## LiC (F-43m, #216)
r2SCAN results
remark: doubtful: it includes the strain energy of another functional's geometry
energy relative to the Immm structure: 2676 meV/atom

## InBi (F-43m, #216)
MACE-MPA-0 (machine-learned potential) results
energy relative to the Immm structure: 6.48 meV/atom